Calculated properties

## tetragonal zinc diarsenide (ZnAs2) (space group I4_122), on the lattice of CdAs2
M11 results
theoretical minimum direct band gap: 5.328 eV
lab value: unstrained ZnAs2 (P21/c): band gap = 0.92 eV